First-principles data

Task: estimate the rev-vdW-DF2//r²SCAN+rVV10 result for the reaction O-H* + ZrCp(NMe2)3 → O-Zr(C5H5)(NMe2)2* + HNMe2 (first ligand exchange) on hydroxylated bixbyite In2O3(111), with 3.4 bridging OH per nm² (1.78 nm² cell) (remark: r2SCAN+rVV10 missed its lab check on barriers; a barrierless path may exist; the path ends above the lowest product, and the step's own rise may be far lower).
Answer: effective energy barrier including the desorption step (largest climb from any state to any later state) 0.83 eV

Q: What does PBEsol on HSE06 geometries give for Nb on Si's site in zinc-blende SiGe (space group F-43m) (an ordered alloy, charge 0, spin 1/2, about D2d symmetry, nucleus: Ge with 3 Si at 2.39 to 2.40 Å and 1 Nb at 2.54 Å, 2.54 Å from the atom with the most spin, mean of 4 alike) (remark: the isotropic part lacks core polarization)?
A: The isotropic component of the germanium-73 hyperfine tensor is 12.0 MHz and the ⁷³Ge anisotropic hf coupling A_aniso (A∥ = A_iso + 2A_aniso) is 0.50 MHz.

Q: What does LC-ωPBE-D3(BJ)/SMD//B3LYP-D4 with no outer waters give for the aqueous equilibrium [Fe(H2O)6]³⁺ + C6H15NO3 ⇌ [Fe(C6H15NO3)(H2O)5]³⁺ + H2O (ligand, in any protonation state: triethanolamine) (remark: the same calculation in ωB97M-V/SMD missed its lab check; the method's mean absolute error on like measurements is 10.4 log units)?
A: The log10 of the association constant at 25 °C is 21.5.

Q: What does ωB97M-V/SMD//B3LYP-D4 with no outer waters give for the uncharged aqueous species [WO2(C2HO4)2(C2H2O4)(H2O)] (distorted octahedral, singlet, ligand bound by 3 carboxyl O, protonated at carboxyl O ×4; ligand, in any protonation state: oxalate)?
A: The E(HOMO) is -10.830 eV, the E_LUMO (possibly a diffuse state) is -0.550 eV, the solvation energy from a continuum solvent model is -185.9 kJ/mol and the total dipole moment is 7.84 D.